DFT results

We ran r2SCAN on r2SCAN+rVV10 geometries on a surface Al atom (bonded to 5 O; 0.6 Å below the adsorbate-free surface's top heavy atom) beside reacted ZnMe2 (split into CH3Zn (on O) and CH3 (on Al)) on clean α-Al2O3(0001) (areal coverage of 0.73 per square nanometer) (remark: other products may be lower) and found that its Bader charge on Al in the ground state is 2.48 e and its Al Bader charge (core-hole state, incl. hole charge) is 2.90 e.
When a surface Al atom (bonded to 3 N, and to Br of the adsorbate; 0.1 Å below the adsorbate-free surface's top heavy atom) beside intact adsorbed HBr on pristine AlN (10-10) facet (areal coverage of 1.08 per square nanometer) is calculated with r2SCAN on r2SCAN+rVV10 geometries (remark: at best metastable, as a reacted form is lower), the Bader charge on Al in the ground state is 2.37 e and the Al Bader charge (core-hole state, incl. hole charge) is 2.56 e.